cubic BeAl2O4 (No. 227) was studied in DFT (r2SCAN), where its mass density equals 3.71 g cm⁻³, its signed distance to the hull of all other phases (positive above) equals 54 meV per atom and its cohesive energy per atom equals 6.37 eV atom⁻¹. As measured, BeAl2O4 (chrysoberyl, Pnma) has a density of 3.65 g/cm³.